First-principles data

gas-phase dissociation SiH3(OSiMe3) → SiH3 + OSiMe3 by ωB97M-V//ωB97X-D3(BJ) (remark: not checked against measurements) => bond dissociation energy at 0 K 5.50 eV
dissociation of gaseous ReO(NH2) into ReO and NH2 by r2SCAN-D4//ωB97X-D3(BJ) (remark: not checked against measurements; a ground state's spin is unsure; lacks the spin-orbit correction) => bond dissociation energy at 0 K 4.31 eV
the gas-phase dissociation CoMe(CO)4 → CoMe(CO)3 + CO by ωB97M-V//ωB97X-D3(BJ) (remark: not checked against measurements; a ground state's spin is unsure) => bond dissociation energy at 0 K 1.07 eV
loss of one Si atom from Si(NCO) to give NCO in the gas phase by CCSD(T)//ωB97X-D3(BJ) (remark: not checked against measurements) => bond dissociation energy at 0 K 4.63 eV
gas-phase dissociation BCl3(py) → BCl3 + pyridine, py: pyridine by ωB97M-V//ωB97X-D3(BJ) (remark: not checked against measurements) => bond dissociation energy at 0 K 1.13 eV
Br atom loss from gaseous MgBr2 to form MgBr by r2SCAN-D4//ωB97X-D3(BJ) (remark: not checked against measurements) => bond dissociation energy at 0 K 4.08 eV
the gas-phase dissociation Se(vinyl) → Se + C2H3 by B2GP-PLYP-D3(BJ)//ωB97X-D3(BJ) (remark: not checked against measurements) => bond dissociation energy at 0 K 3.16 eV
gas-phase dissociation SbMe2(SMe) → SbMe(SMe) + CH3 by B2GP-PLYP-D3(BJ)//ωB97X-D3(BJ) (remark: not checked against measurements) => bond dissociation energy at 0 K 2.34 eV
O atom loss from gaseous TeOCl to form TeCl by r2SCAN-D4//ωB97X-D3(BJ) (remark: not checked against measurements) => bond dissociation energy at 0 K 3.86 eV
bond breaking in a free PbBr molecule to give neutral Pb and Br atoms by ωB97M-V//ωB97X-D3(BJ) (remark: not checked against measurements; an atom's spin-orbit lowering may be too small) => bond dissociation energy at 0 K 2.76 eV
O atom loss from gaseous MoO(NH2)2 to form Mo(NH2)2 by PBE0-D3(BJ)//ωB97X-D3(BJ) (remark: not checked against measurements; a ground state's spin is unsure) => bond dissociation energy at 0 K 6.21 eV
gas-phase dissociation TaF4(NHMe) → TaF4 + NHMe by r2SCAN-D4//ωB97X-D3(BJ) (remark: not checked against measurements) => bond dissociation energy at 0 K 3.89 eV